Calculated properties

r²SCAN+D3(BJ) predicts that a 2D sheet of HfS3TeZr in Cm (1 layer) has a conduction band minimum below the vacuum level of 5.06 eV.